First-principles data

regular O atom near the interface of nitrided SiO2 on the polar faces of 4H-SiC, 0.6 Å into the amorphous SiO2 from interface 2, the C face, (000-1), of 4H-SiC against nitrided SiO2, total charge +1, reaction: H in a bond of the channel → H on the interface's O | r²SCAN + transition-state theory with a kT/h prefactor (remark: one path at one site in one model; not checked against measurements) | log10 kf (kf in s⁻¹, ZPE-corrected) at 125 °C -2.6 | log10 kf (kf in s⁻¹, ZPE-corrected) at 400 °C 4.0 | decadic logarithm of the ZPVE-corrected rate constant of the reverse reaction in s⁻¹ at 125 °C -13.7 | decadic logarithm of the ZPVE-corrected rate constant of the reverse reaction in s⁻¹ at 400 °C -2.6